When indium vacancy (V_In) in the vicinity of the Al2O3/In0.5Ga0.5As(110) interface (2.6 Å into the In0.5Ga0.5As from interface 2, the lower (110) face of In0.5Ga0.5As against Al2O3, at a site bonded to 4 As) is calculated with HISS (remark: one site in one model; a metastable level in HSE06; includes a wider rearrangement of the stack; the carrier is trapped on other atoms nearby; the defect moves or rebonds away from this site; not converged with the cell's size; a charge may be bound only by the small cell; an unsure charge correction; the same calculation in HSE06 missed its lab check), the transition level above valence band of In0.5Ga0.5As (-2/-3) is 0.70 eV.